Computed values

hybrid DFT (HSE06) predicts that carbon substituting for silicon with added hydrogen close to the interface of SiO2 with the (0001) and (000-1) faces of 4H-SiC (4H-SiC(0001) Si-face/SiO2, interface no. 1, 0.8 Å on the semiconductor side) (remark: one site in one model; the passivant doesn't stay bonded at the defect; this method missed its lab check) has a thermodynamic charge-state transition energy (+1/0) measured from the valence band top of 4H-SiC of 1.50 eV and a thermodynamic charge-state transition energy (0/-1) measured from the valence band top of 4H-SiC of 1.71 eV.